[ωB97M-V//r²SCAN+rVV10] hydroxylated α-cristobalite SiO2(101) with 4.9 single silanols per nm², reaction O-InMe2* + O3 → O-InMe(OOOMe)* (oxidant's insertion; following O-H* + InMe3 → O-InMe2* + CH4; the grafted In is bonded to one O and one OH of the surface), 1.63 nm² cell (remark: not checked against measurements; one determinant describes ozone poorly): transition-state energy (relative to the separated reactants) = -0.26 eV, reverse barrier = 2.58 eV